In experiments on CdSe (Fm-3m), the bulk modulus is 74 GPa (6-coordinate, high-pressure phase). Within revPBE+D3(BJ), CdSe in Fm-3m (started as rocksalt) is found to have a bulk elastic modulus of 71 GPa. Within PET-OMat-S (machine-learned potential), Cd<sub>6</sub>S<sub>3</sub>SeTe<sub>2</sub> in P3m1 is found to have a bulk elastic modulus of 44 GPa. Within DFT (PBEsol), cubic KCdF3 in Pm-3m is found to have a bulk elastic modulus of 62 GPa. AuNiSbSn in P3m1 was studied in PET-OMat-S (machine-learned potential), where its bulk elastic modulus equals 91 GPa. HfN<sub>4</sub>Zr<sub>3</sub> in C2/m was studied in PET-OMat-S (machine-learned potential), where its bulk elastic modulus equals 240 GPa. Within CHGNet 0.3.0 (machine-learned potential), cubic perovskite magnesium metastannate is found to have a bulk elastic modulus of 198 GPa. MgO<sub>6</sub>Sn<sub>2</sub>Zn in R3 was studied in DFT (PBEsol), where its bulk elastic modulus equals 157 GPa. Within r2SCAN meta-GGA, InLi<sub>3</sub> in Fm-3m is found to have a bulk elastic modulus of 25 GPa. Within PET-OMat-S (machine-learned potential), As<sub>2</sub>Ba<sub>2</sub>Cu<sub>3</sub>O<sub>2</sub> in I4/mmm is found to have a bulk elastic modulus of 64 GPa. TaHg3 in Pm-3m was studied in DFT (PBE), where its bulk elastic modulus equals 110 GPa. Within DFT (PBEsol), AlFeMnPt in F-43m is found to have a bulk elastic modulus of 213 GPa. Within PET-MAD-S 1.6 (machine-learned potential), Hg<sub>5</sub>MgS<sub>3</sub>Se<sub>3</sub> in P3m1 is found to have a bulk elastic modulus of 50 GPa.